Computed values

Compound, Symmetry, Case, Theory, Result, lab value
Th2LaGeSi4, Amm2, -, HSE06, volumetric mass density 7.28 g/cm³; decomposition energy ΔEd (compound minus competing phases) 38 meV/atom, -
Al2Mn2Ge, P4/nmm, -, r²SCAN, volumetric mass density 5.33 g/cm³; decomposition energy ΔEd (compound minus competing phases) 16 meV/atom; cohesive energy Ec 3.75 eV/atom; total DOS at the Fermi energy 0.39 per eV per atom, -
K2S, Fm-3m, -, r2SCAN+rVV10, volumetric mass density 1.84 g/cm³; decomposition energy ΔEd (compound minus competing phases) -173 meV/atom; cohesive energy Ec 2.91 eV/atom, "density 1805 kg/m³ (287 K), cohesive energy 2.89 eV per atom (heats of formation)"
SnLi2O3, C2/m, -, r²SCAN, volumetric mass density 5.03 g/cm³; decomposition energy ΔEd (compound minus competing phases) -45 meV/atom; cohesive energy Ec 4.55 eV/atom, "SnLi2O3 (β, C2/c): density 4.98 g/cm³ (single crystal, X-ray density, X-ray diffraction)"
AgPH2, P3_121, -, r²SCAN, volumetric mass density 3.54 g/cm³; decomposition energy ΔEd (compound minus competing phases) 69 meV/atom; cohesive energy Ec 2.69 eV/atom, -
SnAg2Se3, Cc, -, r²SCAN, volumetric mass density 5.89 g/cm³; decomposition energy ΔEd (compound minus competing phases) 2 meV/atom; cohesive energy Ec 3.05 eV/atom, "SnAg2Se3 (cubic): density 7.05 g/cm³ (synthesized at 6.5 GPa and 1000 C, X-ray density)"
Ni4P3, P4/mmm, -, r²SCAN, volumetric mass density 5.63 g/cm³; cohesive energy Ec 4.57 eV/atom; total DOS at the Fermi energy 0.631 per eV per atom, -
Hf3InN2, P6_3/mmc, -, r²SCAN, volumetric mass density 12.53 g/cm³; decomposition energy ΔEd (compound minus competing phases) 27 meV/atom; cohesive energy Ec 6.55 eV/atom; total DOS at the Fermi energy 0.39 per eV per atom, -
ScFeSi2O7, C2, -, r2SCAN+U, volumetric mass density 3.67 g/cm³; decomposition energy ΔEd (compound minus competing phases) 26 meV/atom, -
MgSr2TeO6, C2/m, -, r²SCAN, volumetric mass density 5.65 g/cm³; decomposition energy ΔEd (compound minus competing phases) -64 meV/atom; cohesive energy Ec 5.01 eV/atom, -
orthorhombic VCuLiO4, -, -, r²SCAN, volumetric mass density 4.34 g/cm³; decomposition energy ΔEd (compound minus competing phases) 5 meV/atom; cohesive energy Ec 5.10 eV/atom, -
MnP-type VS, -, no spin, r²SCAN, volumetric mass density 5.10 g/cm³; cohesive energy Ec 4.85 eV/atom; total DOS at the Fermi energy 0.897 per eV per atom, "VS (hexagonal, P63/mmc): density 4.89 g/cm³ (theoretical density)"
Nb2Sn2O7, I-42d, -, r²SCAN, volumetric mass density 5.90 g/cm³; decomposition energy ΔEd (compound minus competing phases) 137 meV/atom; cohesive energy Ec 5.80 eV/atom, -
SnCdCu2S4, I-4, -, r2SCAN+rVV10, volumetric mass density 4.83 g/cm³; decomposition energy ΔEd (compound minus competing phases) 11 meV/atom; cohesive energy Ec 3.69 eV/atom, "SnCdCu2S4 (tetragonal, I-42m): density 4.77 g/cm³ (calculated from X-ray cell)"
Ba2SrTi2O7, I4/mmm, -, r²SCAN, volumetric mass density 5.69 g/cm³; decomposition energy ΔEd (compound minus competing phases) 10 meV/atom; cohesive energy Ec 6.27 eV/atom, -
chalcopyrite SnCdP2, I-42d, -, r2SCAN+rVV10, volumetric mass density 4.83 g/cm³; decomposition energy ΔEd (compound minus competing phases) -31 meV/atom; cohesive energy Ec 3.13 eV/atom, "density 4.86 g/cm³ (chalcopyrite, from lattice constants)"
AlMg2NaTe4, P-42m, -, r2SCAN+rVV10, volumetric mass density 3.79 g/cm³; decomposition energy ΔEd (compound minus competing phases) 57 meV/atom; cohesive energy Ec 3.17 eV/atom, -
PbC2O6, Pa-3, -, r²SCAN, volumetric mass density 4.78 g/cm³; decomposition energy ΔEd (compound minus competing phases) 67 meV/atom; cohesive energy Ec 5.12 eV/atom, -
Ta2LuC3, Immm, -, r²SCAN, volumetric mass density 13.34 g/cm³; decomposition energy ΔEd (compound minus competing phases) 8 meV/atom; cohesive energy Ec 7.91 eV/atom; total DOS at the Fermi energy 0.25 per eV per atom, -
Re2CsO6, Cmmm, -, r²SCAN, volumetric mass density 7.35 g/cm³; decomposition energy ΔEd (compound minus competing phases) 200 meV/atom; cohesive energy Ec 5.36 eV/atom; total DOS at the Fermi energy 0.24 per eV per atom, -
CsB4O6, R-3c, -, r²SCAN, volumetric mass density 3.14 g/cm³; decomposition energy ΔEd (compound minus competing phases) 79 meV/atom; cohesive energy Ec 6.30 eV/atom, -
HgSb2, P-3m1, -, r2SCAN+rVV10, volumetric mass density 8.61 g/cm³; decomposition energy ΔEd (compound minus competing phases) 41 meV/atom; cohesive energy Ec 2.07 eV/atom; total DOS at the Fermi energy 0.32 per eV per atom, -
Sc10Zr5Ru10Ag9Si, I4, -, r²SCAN, volumetric mass density 7.90 g/cm³; decomposition energy ΔEd (compound minus competing phases) 80 meV/atom; cohesive energy Ec 5.13 eV/atom; total DOS at the Fermi energy 0.38 per eV per atom, -
Ti15CsO6N12, P-31m, -, r²SCAN, volumetric mass density 4.71 g/cm³; decomposition energy ΔEd (compound minus competing phases) 9 meV/atom; cohesive energy Ec 6.56 eV/atom; total DOS at the Fermi energy 0.41 per eV per atom, -
NiCuO2, C2/m, -, r2SCAN+U+rVV10, volumetric mass density 6.76 g/cm³; decomposition energy ΔEd (compound minus competing phases) 13 meV/atom, -
Nd2LiI3, I4/mmm, -, r²SCAN, volumetric mass density 5.51 g/cm³; decomposition energy ΔEd (compound minus competing phases) 89 meV/atom, -
MgCdSi2As4, I-4, -, r2SCAN+rVV10, volumetric mass density 4.37 g/cm³; decomposition energy ΔEd (compound minus competing phases) -1 meV/atom; cohesive energy Ec 3.43 eV/atom, -
La4FeIr5, C2/m, -, r²SCAN, volumetric mass density 12.02 g/cm³; decomposition energy ΔEd (compound minus competing phases) 66 meV/atom; cohesive energy Ec 6.25 eV/atom; total DOS at the Fermi energy 0.59 per eV per atom, -
Ga7Ti16C8Br, P-6m2, -, r²SCAN, volumetric mass density 5.42 g/cm³; decomposition energy ΔEd (compound minus competing phases) 37 meV/atom; cohesive energy Ec 5.75 eV/atom; total DOS at the Fermi energy 0.36 per eV per atom, -
Ta3Ru8Al3Sn2, Pm-3m, -, r2SCAN+rVV10, volumetric mass density 11.70 g/cm³; decomposition energy ΔEd (compound minus competing phases) 19 meV/atom; cohesive energy Ec 6.68 eV/atom; total DOS at the Fermi energy 0.02 per eV per atom, -
fluorite-type PbF2, -, -, r2SCAN+rVV10, volumetric mass density 7.96 g/cm³; decomposition energy ΔEd (compound minus competing phases) 13 meV/atom; cohesive energy Ec 4.20 eV/atom, "density 7.74 g/cm³ (fluorite, single crystal, 296.55 K); PbF2 (phase not stated): cohesive energy 3.51 eV per atom (heats of formation)"
Hf5Ta2C6O2, R-3m, -, r²SCAN, volumetric mass density 12.46 g/cm³; decomposition energy ΔEd (compound minus competing phases) 77 meV/atom; cohesive energy Ec 8.08 eV/atom; total DOS at the Fermi energy 0.16 per eV per atom, -